First-principles data

- Al1 O7 Sn2 Tb1 (space group P2_1/c): r2SCAN+rVV10 elongation of the equilibrium shape 1.03, flatness of the equilibrium shape 1.14, share of the equilibrium shape on its main form of face 17 %, mean surface energy of the equilibrium shape 1.40 J/m², formation energy of a 5 nm particle -2.465 eV per atom, sphericity of the equilibrium shape 0.93
- Sc3InS6 (space group R3): G0W0 with the Bethe-Salpeter equation (from r2SCAN) (remark: estimated for the indirect exciton, with the direct one at 2.93 eV) calculated optical gap by G0W0 and the Bethe-Salpeter equation 2.55 eV
- perovskite-type CeRh3B: r2SCAN+rVV10 (remark: the magnetic order is undecided) largest atomic moment 0.27 μB, magnetisation 0.03 T, size of the spin polarisation at Fermi level 88 %, lead of parallel spins over the best other order 2 meV per magnetic atom
- Ni1 P1 Se3 (space group C2/m): r2SCAN+rVV10 density 5.05 g/cm³, energy above competing phases -41 meV/atom, cohesive energy 3.59 eV/atom
- Eu3 O1 Pb1 (space group Pm-3m): r2SCAN volume 25.5 Å³/atom
- Hf3PbN (space group Cmcm): r2SCAN density 13.57 g/cm³, energy above competing phases 11 meV/atom, cohesive energy 6.20 eV/atom, states at Fermi level 0.37 per eV per atom
- Ga1 O3 Sn1 (space group P-31m): r2SCAN volume 14.7 Å³/atom
- H1 O2 Y1 (001) surface (space group P2_1/m), atoms: as cut: HSE06, as a correction to r2SCAN+rVV10 ionisation energy by HSE06 8.66 eV, electron affinity by HSE06 2.84 eV
- K1 O8 V3 (space group P2_1/m): r2SCAN+rVV10 depth of the self-trapped hole's level 1.33 eV, hole self-trapping energy 0.528 eV
- B2 TiFe (210) surface, no spin: r2SCAN surface energy 3.21 J/m2
- Hf3Ti2Ge3 (space group P63/mcm), (10-10) surface: r2SCAN surface energy 1.94 J/m2
- Cd1 Fe2 O9 P2 (space group Pnma), neutral Vac_O center, O-rich: r2SCAN+U formation energy 2.97 eV